{"formula": "reaction Si3H8* → SiH3SiHSiH3* + H* on Si-terminated C54-TiSi2(111) precovered with 3.9 (Cp) per nm²", "case": "slab cell with a surface area of 1.82 nm²", "xc": "harmonic transition-state theory on r2SCAN+rVV10//rev-vdW-DF2", "remark": "the same calculation in rev-vdW-DF2 missed its lab check on clean surfaces' barriers; it may split as it lands; the layer has a lower arrangement that the search missed; the surface itself rearranges; the layer rearranges into a higher form than its reference, and a lower one may exist; the barrier may be too low, as DFT didn't follow the whole path", "200 °C forward rate constant, log10(k/s⁻¹)": -11.3, "300 °C forward rate constant, log10(k/s⁻¹)": -7.4, "400 °C forward rate constant, log10(k/s⁻¹)": -4.6}
{"formula": "N2H4* → 2 NH2* on Br-precovered Mo(321) (6.3 Br/nm²)", "case": "slab cell with a surface area of 1.11 nm²", "xc": "harmonic transition-state theory on r2SCAN+rVV10//rev-vdW-DF2", "remark": "the same calculation in rev-vdW-DF2 missed its lab check on clean surfaces' barriers", "200 °C forward rate constant, log10(k/s⁻¹)": 7.5, "300 °C forward rate constant, log10(k/s⁻¹)": 8.5, "400 °C forward rate constant, log10(k/s⁻¹)": 9.2, "300 °C reverse rate constant per site at unit coverages, log10(k/s⁻¹)": -18.7}
{"formula": "surface step CHCCHCHCC* → CCHCHCC* + CH* on Al-terminated ZrAl3(110) with the D0₂₃ structure", "xc": "harmonic transition-state theory on RPBE//rev-vdW-DF2", "200 °C forward rate constant, log10(k/s⁻¹)": 2.2, "300 °C forward rate constant, log10(k/s⁻¹)": 4.2, "400 °C forward rate constant, log10(k/s⁻¹)": 5.6, "300 °C reverse rate constant per site at unit coverages, log10(k/s⁻¹)": 4.1}
{"formula": "reaction Ir(cyclo[CCH2CH2CHCHCH2CH2CH])(EtCp)* → Ir(EtCp)* + cyclo[CCH2CH2CHCHCH2CH2CH]* on Ir(111)", "xc": "harmonic transition-state theory on RPBE//rev-vdW-DF2", "remark": "an adsorbate's ring lies on the surface, and has nearly left its metal; no saddle was found on the path", "200 °C forward rate constant, log10(k/s⁻¹)": 1.2, "300 °C forward rate constant, log10(k/s⁻¹)": 3.6, "400 °C forward rate constant, log10(k/s⁻¹)": 5.3}
{"formula": "the reaction Ti(CH3)Cl3* + Si* → Ti(CH3)Cl2* + SiCl* on Si/Ti-terminated Ti5Si3(0001)", "xc": "harmonic transition-state theory on rev-vdW-DF2", "remark": "this method missed its lab check on barriers; the program warned about an electronic state; the barrier may be too low, as DFT didn't follow the whole path", "log10 k_fwd (s⁻¹ per site, unit coverages) at 200 °C": 4.8, "log10 k_fwd (s⁻¹ per site, unit coverages) at 300 °C": 6.2, "log10 k_fwd (s⁻¹ per site, unit coverages) at 400 °C": 7.2, "300 °C reverse rate constant per site at unit coverages, log10(k/s⁻¹)": 1.2}
{"formula": "reaction SiClF* → SiF* + Cl* on Si-terminated ZrSi2(021) (axes c < a < b)", "xc": "harmonic transition-state theory on rev-vdW-DF2", "remark": "this method missed its lab check on barriers; the barrier may be too low, as DFT didn't follow the whole path; the saddle is mainly another motion than the bond's breaking", "200 °C forward rate constant, log10(k/s⁻¹)": 9.7, "300 °C forward rate constant, log10(k/s⁻¹)": 10.1, "400 °C forward rate constant, log10(k/s⁻¹)": 10.4, "300 °C reverse rate constant per site at unit coverages, log10(k/s⁻¹)": 3.6}
{"formula": "elementary step *CH3OH → *CH3O + *H on tetragonal-phase MoSi2(110) with mixed Mo/Si termination", "xc": "harmonic transition-state theory on optB88-vdW//rev-vdW-DF2", "remark": "the same calculation in rev-vdW-DF2 missed its lab check on barriers", "200 °C forward rate constant, log10(k/s⁻¹)": 4.5, "300 °C forward rate constant, log10(k/s⁻¹)": 5.9, "400 °C forward rate constant, log10(k/s⁻¹)": 6.9, "300 °C reverse rate constant per site at unit coverages, log10(k/s⁻¹)": 0.7, "log₁₀ of the surface reaction probability per collision from the gas phase at 300 °C": -2.8}
{"formula": "adsorbed Cu(C2H5) → adsorbed Cu(C2H4) + adsorbed H on η2-CuAl(001) with Al/Cu termination, lattice axes labelled so that b < c < a", "xc": "harmonic transition-state theory on r2SCAN+rVV10//rev-vdW-DF2", "remark": "the same calculation in rev-vdW-DF2 missed its lab check on barriers; the barrier may be too low, as DFT didn't follow the whole path", "200 °C forward rate constant, log10(k/s⁻¹)": 4.4, "300 °C forward rate constant, log10(k/s⁻¹)": 6.0, "400 °C forward rate constant, log10(k/s⁻¹)": 7.0, "300 °C reverse rate constant per site at unit coverages, log10(k/s⁻¹)": 8.6}
{"formula": "the reaction Ni(CH2CHCH2)(Cp)* → Ni(cyclo[CCHCHCHCH])(CH2CHCH2)* + H* on Si-terminated NiSi2(111) precovered with 5.2 CH3 per nm²", "case": "1.15 nm² cell", "xc": "harmonic transition-state theory on r2SCAN+rVV10//rev-vdW-DF2", "remark": "the same calculation in rev-vdW-DF2 missed its lab check on clean surfaces' barriers; only an estimate, as no saddle converged; may be too fast, as any rise to the separated fragments isn't counted", "200 °C forward rate constant, log10(k/s⁻¹)": 5.7, "300 °C forward rate constant, log10(k/s⁻¹)": 7.1, "400 °C forward rate constant, log10(k/s⁻¹)": 8.1, "log10 of the probability of reaction per impinging gas molecule at 300 °C, provided the layer does not block it": -4.6}
{"formula": "SiH2Cl2* dissociation to SiH2Cl* + Cl* on the (110) face of Si-terminated Mo3Si carrying 3.0 CO per nm²", "case": "slab cell with a surface area of 1.35 nm²", "xc": "harmonic transition-state theory on r2SCAN+rVV10//rev-vdW-DF2", "remark": "the same calculation in rev-vdW-DF2 missed its lab check on clean surfaces' barriers; an adsorbed state may be short-lived; it may split as it lands", "200 °C forward rate constant, log10(k/s⁻¹)": 9.3, "300 °C forward rate constant, log10(k/s⁻¹)": 9.9, "400 °C forward rate constant, log10(k/s⁻¹)": 10.3}
{"formula": "the reaction CH3F* → CH3* + F* on Si-terminated HfSi(210) (axes b < c < a)", "xc": "harmonic transition-state theory on r2SCAN+rVV10//rev-vdW-DF2", "remark": "the same calculation in rev-vdW-DF2 missed its lab check on barriers; a structure isn't fully relaxed", "200 °C forward rate constant, log10(k/s⁻¹)": 8.4, "300 °C forward rate constant, log10(k/s⁻¹)": 9.3, "400 °C forward rate constant, log10(k/s⁻¹)": 10.0, "300 °C reverse rate constant per site at unit coverages, log10(k/s⁻¹)": -6.3, "log₁₀ of the surface reaction probability per collision from the gas phase at 300 °C": -0.2}
{"formula": "dissociation of adsorbed (CH3)2NNH2 into CH3N(CH2)NH2* and H* on Ru(0001) carrying 0.6 p-cymene per nm²", "case": "1.59 nm² cell, cymene: p-cymene", "xc": "harmonic transition-state theory on optB88-vdW//rev-vdW-DF2", "remark": "the same calculation in rev-vdW-DF2 missed its lab check on clean surfaces' barriers; may be too fast, as any rise to the separated fragments isn't counted", "200 °C forward rate constant, log10(k/s⁻¹)": 6.6, "300 °C forward rate constant, log10(k/s⁻¹)": 7.7, "400 °C forward rate constant, log10(k/s⁻¹)": 8.4}
{"formula": "CH2NH2(ads) → CH2(ads) + NH2(ads) on NiSi(010) (Ni–Si termination, axis order b < a < c)", "xc": "harmonic transition-state theory on rev-vdW-DF2", "remark": "this method missed its lab check on barriers", "200 °C forward rate constant, log10(k/s⁻¹)": 2.2, "300 °C forward rate constant, log10(k/s⁻¹)": 4.3, "400 °C forward rate constant, log10(k/s⁻¹)": 5.9, "300 °C reverse rate constant per site at unit coverages, log10(k/s⁻¹)": -0.5}
{"formula": "CH3* → CH2* + H* on Al/Cu-terminated θ-CuAl2(101)", "xc": "harmonic transition-state theory on optB88-vdW//rev-vdW-DF2", "remark": "the same calculation in rev-vdW-DF2 missed its lab check on barriers", "200 °C forward rate constant, log10(k/s⁻¹)": -1.6, "300 °C forward rate constant, log10(k/s⁻¹)": 0.8, "400 °C forward rate constant, log10(k/s⁻¹)": 2.5, "300 °C reverse rate constant per site at unit coverages, log10(k/s⁻¹)": 6.0}
{"formula": "the reaction Hf(NH3)Cl* → Hf(NH3)* + Cl* on Hf/N-terminated HfN(100)", "xc": "harmonic transition-state theory on r2SCAN+rVV10//rev-vdW-DF2", "remark": "the same calculation in rev-vdW-DF2 missed its lab check on barriers", "200 °C forward rate constant, log10(k/s⁻¹)": 5.2, "300 °C forward rate constant, log10(k/s⁻¹)": 6.4, "400 °C forward rate constant, log10(k/s⁻¹)": 7.2}
{"formula": "Al(C2H5)3* dissociation to Al(C2H5)2* + C2H5* on Co-precovered CoAl(110) (Al/Co termination, 17.6 Co adatoms nm⁻²)", "case": "slab cell with a surface area of 0.91 nm²", "xc": "harmonic transition-state theory on r2SCAN+rVV10//rev-vdW-DF2", "remark": "the same calculation in rev-vdW-DF2 missed its lab check on clean surfaces' barriers; the energy of spin polarization is rev-vdW-DF2's; an adsorbed state may be short-lived; it may split as it lands; the barrier may be far too high, as the path may not begin at the reactant's lowest pose; the barrier may be far too high, as the top wasn't joined to the reactant; the barrier may be too low, as DFT didn't follow the whole path; no saddle, as the path falls straight to the products; the slab's lower magnetic state isn't used; may be too fast, as any rise to the separated fragments isn't counted", "200 °C forward rate constant, log10(k/s⁻¹)": 7.6, "300 °C forward rate constant, log10(k/s⁻¹)": 8.2, "400 °C forward rate constant, log10(k/s⁻¹)": 8.6}
{"formula": "surface reaction RhH(CO)4_ads → Rh(CO)4_ads + H_ads on Rh(111) with 7.9 × 10¹⁴ cm⁻² of preadsorbed CO", "case": "slab cell with a surface area of 1.01 nm²", "xc": "harmonic transition-state theory on optB88-vdW//rev-vdW-DF2", "remark": "the same calculation in rev-vdW-DF2 missed its lab check on clean surfaces' barriers; a bond is so stretched that an adsorbate may be little more than its pieces; a ligand is bound by another atom than usual; a pose with a barely broken bond is lower; an adsorbed state may be short-lived; only an estimate, as no saddle converged; may be too fast, as any rise to the separated fragments isn't counted", "200 °C forward rate constant, log10(k/s⁻¹)": 13.0, "300 °C forward rate constant, log10(k/s⁻¹)": 13.1, "400 °C forward rate constant, log10(k/s⁻¹)": 13.1}
{"formula": "reaction SiHCl3* → SiHCl2* + Cl* on Si-terminated IrSi(011) (axes b < a < c) precovered with 3.8 PF3 per nm²", "case": "slab cell with a surface area of 1.57 nm²", "xc": "harmonic transition-state theory on RPBE//rev-vdW-DF2", "remark": "a lower path, on which other bonds change too, may exist; may be too fast, as any rise to the separated fragments isn't counted; the reactant is unbound in this method, so this means little", "200 °C forward rate constant, log10(k/s⁻¹)": -11.3, "300 °C forward rate constant, log10(k/s⁻¹)": -7.3, "400 °C forward rate constant, log10(k/s⁻¹)": -4.4}
{"formula": "ligand elimination from Al(CH3CH(CH2)CH3)3* to Al(CH3CH(CH2)CH3)2* + CH3CH(CH2)CH3* on the PF3-covered (1.8 per nm²) Al/Ni-terminated (110) face of NiAl", "case": "slab cell with a surface area of 1.64 nm²", "xc": "harmonic transition-state theory on r2SCAN+rVV10//rev-vdW-DF2", "remark": "the same calculation in rev-vdW-DF2 missed its lab check on clean surfaces' barriers; an adsorbed state may be short-lived; the saddle has no imaginary mode on a rigid slab; may be too fast, as any rise to the separated fragments isn't counted", "200 °C forward rate constant, log10(k/s⁻¹)": 11.0, "300 °C forward rate constant, log10(k/s⁻¹)": 11.2, "400 °C forward rate constant, log10(k/s⁻¹)": 11.4}
{"formula": "the reaction CoH(PF3)4* → CoH(PF3)3* + PF3* on Si-terminated CoSi2(111) precovered with 16.1 Si per nm²", "case": "1.49 nm² cell", "xc": "harmonic transition-state theory on rev-vdW-DF2", "remark": "this method missed its lab check on clean surfaces' barriers; the barrier may be too high, as the path starts above the reactants' lowest state; the saddle is mainly another motion than the bond's breaking; may be too fast, as any rise to the separated fragments isn't counted", "200 °C forward rate constant, log10(k/s⁻¹)": 1.7, "300 °C forward rate constant, log10(k/s⁻¹)": 3.4, "400 °C forward rate constant, log10(k/s⁻¹)": 4.6, "log₁₀ of the surface reaction probability per collision from the gas phase at 300 °C": -10.0}
{"formula": "*SiCl2 → *SiCl + *Cl on Mo5Si3(110) (Si-terminated)", "xc": "harmonic transition-state theory on r2SCAN+rVV10//rev-vdW-DF2", "remark": "the same calculation in rev-vdW-DF2 missed its lab check on barriers", "200 °C forward rate constant, log10(k/s⁻¹)": 3.3, "300 °C forward rate constant, log10(k/s⁻¹)": 4.9, "400 °C forward rate constant, log10(k/s⁻¹)": 6.1, "300 °C reverse rate constant per site at unit coverages, log10(k/s⁻¹)": 1.9, "log₁₀ of the surface reaction probability per collision from the gas phase at 300 °C": 0.0}
{"formula": "elementary step Ru(CH3CH(CH2)CH3)Cl3* → Ru(CH3C(CH2)CH3)Cl3* + H* on the mixed Al/Ru termination of RuAl(110)", "xc": "harmonic transition-state theory on optB88-vdW//rev-vdW-DF2", "remark": "the same calculation in rev-vdW-DF2 missed its lab check on barriers; close to its periodic image, so may depend on the cell's size", "200 °C forward rate constant, log10(k/s⁻¹)": 6.4, "300 °C forward rate constant, log10(k/s⁻¹)": 7.6, "400 °C forward rate constant, log10(k/s⁻¹)": 8.4, "300 °C reverse rate constant per site at unit coverages, log10(k/s⁻¹)": 6.1}
{"formula": "the reaction CH3CH(CH3)O* → CH3CHCH3* + O* on N/Ti-terminated TiN(100)", "xc": "harmonic transition-state theory on optB88-vdW//rev-vdW-DF2", "remark": "the same calculation in rev-vdW-DF2 missed its lab check on barriers", "200 °C forward rate constant, log10(k/s⁻¹)": -2.9, "300 °C forward rate constant, log10(k/s⁻¹)": 0.1, "400 °C forward rate constant, log10(k/s⁻¹)": 2.3, "300 °C reverse rate constant per site at unit coverages, log10(k/s⁻¹)": 1.4}
{"formula": "Co(tmeda)(C2H5)Cl(ads) + H(ads) → Co(tmeda)Cl(ads) + C2H6(ads) on Co(0001)", "case": "tmeda: tetramethylethylenediamine", "xc": "harmonic transition-state theory on RPBE//rev-vdW-DF2", "remark": "the barrier may be far too high, as the path may not begin at the reactant's lowest pose; further bonds break past the saddle", "log10 k_fwd (s⁻¹ per site, unit coverages) at 200 °C": -3.8, "log10 k_fwd (s⁻¹ per site, unit coverages) at 300 °C": -1.0, "log10 k_fwd (s⁻¹ per site, unit coverages) at 400 °C": 0.9}